Calculated properties

DD-PBE0 on HSE06 geometries gives the (N_{O} + Ga_{Mg}) complex in rock-salt MgO (charge +1, spin 1/2, about C2v symmetry, nucleus: Mg with 5 O at 2.04 to 2.13 Å and 1 N at 2.17 Å, 2.17 Å from the atom with the most spin, mean of 4 alike) (remark: the isotropic part lacks core polarization) an isotropic hyperfine constant a(²⁵Mg) of -0.70 MHz and an axial component b of the ²⁵Mg hyperfine tensor (A_∥ = A_iso + 2b) of -1.04 MHz.

optB88-vdW//rev-vdW-DF2 predicts that the reaction 5 MoOCl4(g) + 13/3 Si3H8(g) → Mo5Si3(s) + 5 SiCl4(g) + 5 SiO(g) + 52/3 H2(g) (remark: this method missed its lab check, putting depositions too far uphill) has an electronic contribution to the reaction energy of -8.23 eV, a Δ_rG at 200 °C, p_i = 1 bar for every gas of -18.20 eV, a Δ_rG at 300 °C, p_i = 1 bar for every gas of -20.08 eV and a Δ_rG at 400 °C, p_i = 1 bar for every gas of -21.96 eV.

DFT-r2SCAN gives the (C_{i} + Sc_{Si}) complex in 4H-SiC [#186] (at the k site of the Si sublattice, magnetization 1 μB (charge state 0) and 0 μB (charge state -1), metastable geometry in charge state -1) a ΔQ (0/-1) of 1.10 amu^½ Å and a maximum displacement of any atom between the q = 0 and q = -1 geometries of 0.10 Å.

DFT-HSE06 gives a near-interface V_Al in a pseudomorphic Al0.25Ga0.75N/GaN(0001) heterostructure (Al0.25Ga0.75N side of interface 2, which is the N-polar (000-1) face of GaN, 3.5 Å in, 4 N nearest neighbours) (remark: one site in one model; the defect moves or rebonds away from this site; this method missed its lab check) an isotropic HFCC (14N) of the atom with the largest spin population, charge state +4 of 33.7 MHz.